First-principles data

Within HSE06 hybrid DFT, tetragonal Ag2CuGa2 in I4mm is found to have an electronic DOS in a window of about ±0.2 eV centered on the Fermi energy of 0.282 states/eV per atom. Within DFT (PBEsol), tetragonal Br4Cs2I2Nb in I4/mmm is found to have an electronic DOS in a window of about ±0.2 eV centered on the Fermi energy of 1.057 states/eV per atom. Within DFT-LDA, trigonal AuCuNiSn2 in P3m1 (fixed CuAuAgSn2 cell) is found to have an electronic DOS in a window of about ±0.2 eV centered on the Fermi energy of 0.384 states/eV per atom. monoclinic Cu5S in C2/m was studied in r2SCAN meta-GGA, where its electronic DOS in a window of about ±0.2 eV centered on the Fermi energy equals 0.265 states/eV per atom, its Hill-averaged shear modulus GH equals 27.53 GPa, its VRH-averaged elastic modulus E equals 76.40 GPa, its isotropic Poisson ratio (VRH) equals 0.388, its longitudinal wave speed cL in a polycrystal equals 4.359 km s⁻¹ and its vt (polycrystal) equals 1.869 km s⁻¹.